At the PBE0 level, langasite-type TaFe3Sr3Si2O14 shows a volume of 13.4 Å³ per atom.

According to the study of doping limits (r2SCAN, against HSE06's band edges), In2CuPS2 (space group I-4m2) has an n-type pinning energy below the CBM of -0.41 eV, a p-type doping limit relative to the valence band maximum of 0.44 eV and a min(n-type doping limit below CBM, p-type doping limit above VBM) of -0.41 eV.

According to DFT-r2SCAN, Ni4Dy3Gd (space group Pm) (remark: 4f moments left out; the magnetic order is undecided) has a net magnetization of 0.94 Bohr magnetons per atom.

At the DFT-r2SCAN level, Ga3Sr5 (space group I4/mcm) shows a formation energy per atom of -0.38 eV per atom.

At the DFT-r2SCAN level, Sn3Sr2O8 (space group C2/m) shows a G of 46.3 GPa and an elastic modulus of 122 GPa.

According to DD-RSH-CAM, BeZnSi2N4 (space group Pc) has a calculated electronic band gap from the dielectric-dependent range-separated hybrid DD-RSH-CAM of 6.86 eV.

According to r2SCAN+rVV10, AuSb (space group Fm-3m) has a volume of 22.8 Å³ per atom.

According to r2SCAN+rVV10, ThHS (space group I4/mmm) (remark: the magnetic order is undecided) has a net magnetization of 0.16 Bohr magnetons per atom.